Computed values

[r2SCAN-L] (100)-oriented BaGa2Ge2 surface in I4/mmm, thickness t = 17.8 Å (remark: doubtful: it includes the strain energy of another functional's geometry): γ_surf = 0.44 J/m^2
[PBEsol] (101)-oriented NbV4Mn5 surface in P4/mmm, thickness t = 8.5 Å: γ_surf = 3.59 J/m^2
[vdW-DF] (11-20)-oriented RuRh2Co surface in R-3m, thickness t = 7.9 Å (remark: doubtful: it includes the strain energy of another functional's geometry): γ_surf = 2.28 J/m^2
[PET-OMat-S (machine-learned potential)] Pt5PdZn4 in P4/mmm, (101) surface, 11.1 Å film: γ_surf = 1.58 J/m^2
[HSE06] (11-20)-oriented Pd2NiAu surface in R-3m, thickness t = 5.5 Å (remark: doubtful: it includes the strain energy of another functional's geometry): γ_surf = 1.52 J/m^2
[LDA] (110)-oriented Sr4Mg3Ag surface in P4/mmm, thickness t = 8.6 Å (remark: doubtful: it includes the strain energy of another functional's geometry): γ_surf = 0.70 J/m^2
[rev-vdW-DF2] Ti4IrRh in P4/mmm, (110) surface, 8.6 Å film (remark: doubtful: it includes the strain energy of another functional's geometry): γ_surf = 2.43 J/m^2
[WC] (010)-oriented In2PSb surface in P21/m, thickness t = 11.0 Å (remark: doubtful: it includes the strain energy of another functional's geometry): γ_surf = 0.49 J/m^2
[r2SCAN] (110)-oriented Ca2HgSn surface in Fm-3m, thickness t = 10.7 Å: γ_surf = 0.66 J/m^2
[r2SCAN] (0001)-oriented Au3AgSn3 surface in R-3, thickness t = 11.5 Å: γ_surf = 0.38 J/m^2
[HSE06] (010)-oriented KCl2 surface in C2/m, thickness t = 10.8 Å: γ_surf = 0.28 J/m^2
[PBEsol] (110)-oriented Ti4InGa surface in C2/m, thickness t = 11.4 Å: γ_surf = 2.00 J/m^2
[optB88-vdW] (100)-oriented TiNb3C2N2 surface in I4/mmm, thickness t = 4.4 Å (remark: doubtful: it includes the strain energy of another functional's geometry): γ_surf = 1.75 J/m^2
[PBEsol] (11-20)-oriented CsGeSbBr6 surface in P312, thickness t = 7.2 Å: γ_surf = 0.08 J/m^2
[PBEsol] Zr3ZnN in Cmcm, (110) surface, 6.4 Å film: γ_surf = 2.20 J/m^2
[SevenNet-0 (machine-learned potential)] (100)-oriented PtPd8Zn2 surface in C2/m, thickness t = 20.1 Å: γ_surf = 1.54 J/m^2